Compound  Symmetry  Functional  Result
xenotime YPO₄  I4₁/amd  HSE06  ΔH_f -3.2 eV per atom
TlNi2S2  I4/mmm  r²SCAN  elongation of the Wulff polyhedron 1; particle flatness (Wulff model) 1.873; area-averaged γ of the equilibrium crystal shape (ECS) 0.32 J m⁻²; E_form (5 nm NP) -0.342 eV per atom